Computed values

monoclinic Ti₂V₃Si₄ [#14] by DFT (r2SCAN) -> second-order elastic constant C46 -3.9 GPa
orthorhombic K₂BeVSe₄ [#70] by r2SCAN+rVV10 -> density of states at the Fermi energy 0.31 per eV per atom
cubic Cs₂KGaH₆ [#225] by r2SCAN shifted to the HSE06 gap -> absorption threshold for vertical transitions at α = 10 μm⁻¹ 4.68 eV, direct-transition absorption coefficient α(589 nm) 0.00 per μm, ideal PCE at 0.5 μm absorber thickness (direct transitions only) 0.3 %
RbLiMgPo2 [I-4m2] by r2SCAN+rVV10 -> electron DOS effective mass 0.16 m₀, effective density of states for electrons at T = 300 K 1.6e+18 cm^-3, energy distance from the lowest conduction band to the next 1.01 eV, effective mass of a hole (m*h) 0.72 m₀, hole DOS mass mdh 2.2 m₀, valence band effective density of states Nv at 300 K 8.4e+19 cm^-3
hexagonal Sc₆CoAs₂ [#189] by DFT (r2SCAN) -> bare plasma frequency ωpl 2.06 eV, Fermi velocity vF (rms) 2.42 ×10⁵ m/s, product of electrical resistivity ρ and carrier mean free path λ 30.4 ×10⁻¹⁶ Ω m², lowest free-carrier plasma energy 1.41 eV, ωp,max 2.96 eV, ρ × λ (best axis) 15.6 ×10⁻¹⁶ Ω m²
Zr2TiN2 [C2/m] by DFT (r2SCAN) -> volume 13.5 Å^3/atom
tetragonal Zr₄CoRu₃ [#123] by DFT (r2SCAN) -> average interband ε₂ between 800 and 2500 nm 26
hexagonal NbMoSi [#189] by DFT (r2SCAN) -> reflectivity at 450 nm 56 %, reflectivity at 550 nm 59 %, reflectivity at 633 nm 57 %, reflectivity at 650 nm 57 %
tetragonal LaCoSb₂ [#139], 121Sb Mössbauer effect by DFT (r2SCAN) -> mean IS (vs. InSb) 0.15 mm/s
scheelite thorium germanate by DFT (r2SCAN) -> electric field gradient Vzz at Th -12.5 ×10²¹ V/m², Th-site field-gradient asymmetry parameter 0.00, magnitude of CQ(Th) 942 MHz, Th NQR frequency ν_NQR (highest line) 282 MHz, electric field gradient Vzz at Ge 5.09 ×10²¹ V/m², Ge-site field-gradient asymmetry parameter 0.00
triclinic C₁₂H₁₅Cl₃ [#2] by hybrid DFT (HSE06) -> calculated lowest direct bandgap 4.40 eV, calculated Eg (with SOC) 4.34 eV
orthorhombic Hf₃InC [#63] by DFT (r2SCAN) -> small-sphere absorption in water over the 400–700 nm range 15 μm²/μm³, small-sphere absorption in water over the 700–1350 nm range 7.1 μm²/μm³
TaVRh2 [P4/mmm] by DFT (r2SCAN) (remark: With all its spins parallel, the crystal lies 13 meV per spin above this order in r2SCAN, which is far more than in the model. So its spins don't follow the model, and none of these values can be relied on) -> average on-site plus induced spin moment μs per V 1.08 μ_B
triclinic NaTl₂MnBr₆ [#2] by r2SCAN+U+rVV10 -> volume 29.8 Å^3/atom
orthorhombic V₄WRu₃ [#47] by DFT (r2SCAN) -> unscreened Drude plasma frequency ħω_p 4.69 eV, minimum principal-axis bare plasma energy ħω_p,min 4.07 eV, lowest plasmon energy ħω_pl 11.46 eV, percentage of solar radiation absorbed by an opaque slab 36 %, visible light transmittance of a 10 nm film 11 %, width of the photon-energy range with hyperbolic dispersion 0.00 eV
monoclinic ordered In₀.₅Ga₀.₅S [#15] by r2SCAN+rVV10 -> volume 23.7 Å^3/atom
Zr3Pd3Sb4 [I-43d] by DFT (r2SCAN) -> compression modulus 123 GPa
cubic tribarium silicate [#215] by DFT (r2SCAN) -> electric field gradient Vzz at Ba -10.1 ×10²¹ V/m², Ba-site field-gradient asymmetry parameter 0.00, magnitude of CQ(Ba) 57.7 MHz, Ba NQR frequency ν_NQR (highest line) 28.8 MHz, electric field gradient Vzz at Si 0.00 ×10²¹ V/m²
orthorhombic Au₂O(TeO₃)₂ [#32] by r2SCAN+rVV10 -> volume 14.7 Å^3/atom
monoclinic K₃MgPu₂O₉ [#8] by r2SCAN+U -> volume 14.2 Å^3/atom
monoclinic K₂Co₃O₆ [#5] by r2SCAN+U shifted to the HSE06 gap -> absorption threshold for vertical transitions at α = 1 μm⁻¹ 2.88 eV, calculated E_onset − Eg 0.05 eV, absorption threshold for vertical transitions at α = 10 μm⁻¹ 3.06 eV, direct-transition absorption coefficient α(589 nm) 0.00 per μm, ideal PCE at 0.5 μm absorber thickness (direct transitions only) 5.8 %
triclinic SrAg₂SnSe₃S [#1] by r2SCAN+rVV10 -> effective mass of holes at an angle of 20° to [101] 0.27 m₀, effective mass of holes at an angle of 20° to [110] 0.31 m₀, effective mass of holes at an angle of 3° to [011] 0.92 m₀
orthorhombic CuMg₃₀VO₃₂ [#47] by r2SCAN+U -> energy above hull (E_hull) 30 meV atom⁻¹, mass density 3.76 g/cm³
rhombohedral CoMoF₆ [#148] by r2SCAN+U -> magnitude of CQ(Mo) 9.23 MHz, Mo NQR frequency ν_NQR (highest line) 2.77 MHz, electric field gradient Vzz at F 10.4 ×10²¹ V/m², F-site field-gradient asymmetry parameter 0.16
orthorhombic Rb₂PtAuO₄ [#38] by DFT (r2SCAN) -> O 2p electron count per atom (filled states) 5.0, occupied O 2p band center relative to the valence band maximum -3.48 eV
Li3AuS2 [Ibam] by DFT (r2SCAN) -> second-order elastic constant C11 65.1 GPa, second-order elastic constant C12 36.3 GPa, second-order elastic constant C13 25.2 GPa, second-order elastic constant C22 64.3 GPa, second-order elastic constant C23 27.0 GPa, second-order elastic constant C33 72.4 GPa
orthorhombic ordered IrSn₀.₅Ge₀.₅ [#59] by DFT (r2SCAN) -> Ge 4s electron count per atom (filled states) 1.4, band center ε_4s − EF of occupied Ge states -9.79 eV, Ge 4p electron count per atom (filled states) 2.6, band center ε_4p − EF of occupied Ge states -4.64 eV
Sc3Ru2Sn [P4/mmm] by DFT (r2SCAN) -> Sc 3d contribution to N(EF) in states per eV per Sc atom 0.27, Ru 4d contribution to N(EF) in states per eV per Ru atom 0.30, Sn 5s contribution to N(EF) in states per eV per Sn atom 0.020, Sn 5p contribution to N(EF) in states per eV per Sn atom 0.21
monoclinic BaCuBe₂F₈ [#12] by r2SCAN shifted to the HSE06 gap -> refractive index at 589 nm for light polarized along b 1.40, refractive index at 589 nm in a direction 40° from the a axis 1.41, index of refraction at 589 nm for light polarized 47° from the c-axis 1.41
NbRhSn half-Heusler by DFT (r2SCAN) -> compression modulus 170 GPa
hexagonal Nb₄C₂BiAs [#187] by DFT (r2SCAN) -> electric field gradient Vzz at C 0.32 ×10²¹ V/m², C-site field-gradient asymmetry parameter 0.00, electric field gradient Vzz at Bi -43.5 ×10²¹ V/m², Bi-site field-gradient asymmetry parameter 0.00, magnitude of CQ(Bi) 444 MHz, Bi NQR frequency ν_NQR (highest line) 74.0 MHz
Ba3InSn2O9 [P-3m1] by DFT (r2SCAN) -> average QTAIM atomic volume of Ba 22.3 Å^3, average QTAIM atomic volume of In 10.8 Å^3, average QTAIM atomic volume of Sn 9.5 Å^3, average QTAIM atomic volume of O 13.5 Å^3